When the metathesis reaction MoCl4 + SiH2I2 → MoCl3I + SiH2ClI in the gas phase is calculated with PBE0-D3(BJ)//ωB97X-D3(BJ) (remark: not checked against measurements), the enthalpy of activation at 298 K (triplet pathway, from separated reactants) is 49.1 kJ/mol. We ran r2SCAN+rVV10 on the reaction N-H* + HfCl4 → N-HfCl3* + HCl (first ligand exchange) on α-cristobalite SiO2(101) with 4.9 NH2 per nm² (1.63 nm² cell) (remark: not checked against measurements; the surface is metastable, as it has a lower form) and found that its energy of adsorption before reaction, with negative values for bound states is -1.72 eV, its energy of the separated products relative to the separated reactants is -0.28 eV, its energy of reaction from isolated reactants to adsorbed products, before any product desorbs is -0.59 eV and its energy cost of desorbing the gaseous product from the surface is 0.31 eV. We ran CCSD(T)//ωB97X-D3(BJ) on the process e⁻ + CH2FCF3 → CF3 + CH2F⁻ (dissociative attachment, gas phase) (parent molecule: 1,1,1,2-tetrafluoroethane) (remark: not checked against measurements) and found that its reaction threshold energy from thermochemistry at 0 K is 3.99 eV. We ran ωB97M-V/SMD//B3LYP-D4 on the first transition state in the aqueous cleavage of the Si-O bond of Si(OH)2-O in the ring Si(OH)2O(Si(OH)2O)2 (a cluster model of strained SiO2) by HF2⁻ (3 further explicit waters, etchant at 1 mol/L, associative path; at this point: Si-F forms) and found that its bond order (Wiberg) of the Si–O linkage to the departing fragment is 0.65, its central Si atomic charge (IAO) is 1.92 e, its IAO-derived partial atomic charge on the O being displaced is -1.03 e and its Wiberg bond index of the forming Si–F bond is 0.18. We ran optB88-vdW//r2SCAN+rVV10 on 1,2-ethanedithiol adsorbed on amorphous Si3N4 with 4.3 NH2 and 4.3 NH per 100 Å² of surface (lateral cell area: 1.16 nm²) (remark: not checked against measurements; one patch of a glass that a learned potential made; the slab has a lower form) and found that its energy of molecular adsorption, with negative values meaning bound is -0.89 eV. When the decomposition of NH3* into NH2* and H* over Ir(111) with MeCp preadsorbed at 1.9 × 10¹⁴ cm⁻² (simulation cell of 1.61 nm² in the surface plane) is calculated with optB88-vdW//rev-vdW-DF2 (remark: not checked against measurements), the energy change of the surface reaction, each species adsorbed on its own is 0.20 eV. We ran r2SCAN+rVV10 on the reaction Mo(NtBu)2(NMe2)2 → Mo(NtBu)2(NMe2)* + NMe2* (Mo(NtBu)2(NMe2)2 = bis(tert-butylimido)bis(dimethylamido)molybdenum) at a full inhibitor layer of (dimethylamino)trimethylsilane (bound by SiMe3(NMe2) → SiC5H14N* + ½ H2; 2.0 per nm²) on clean Mo(110) (lateral cell area: 1.54 nm²) (remark: the inhibitors move aside, over an unknown barrier) and found that its Bader charge of the reacting N atom at the transition state is -1.16 e. When a two-atom system of uncharged B and La in free space (lowest-energy state found, zero impact parameter, as a function of c.m. collision energy) is calculated with scalar-relativistic CCSD(T) (remark: not checked against measurements), the minimum internuclear distance at a collision energy of 1000 eV is 0.4147 angstrom and the minimum internuclear distance at a collision energy of 3000 eV is 0.2612 angstrom.